SevenNet-0 (machine-learned potential) gives Cd3HgSe4 (R3m) (remark: without LO-TO splitting) a highest optical phonon frequency at Γ of 176 1/cm.
r2SCAN predicts that KTl2InBr4 (P2/m) has a shortest bond length from Br to its first coordination sphere of 3.291 Å and a longest Br bond length in the first coordination shell of 3.360 Å.
HSE06 predicts that LaFe2Ge2 (I4/mmm) (+1.6% uniaxial strain along [100]) (remark: without LO-TO splitting) has a highest optical phonon frequency at Γ of 335 1/cm.
rev-vdW-DF2 predicts that PdPtAuCu2 (Cm) (P = 5 GPa) has a density of states within about 0.2 eV of the Fermi energy of 0.431 states/eV per atom.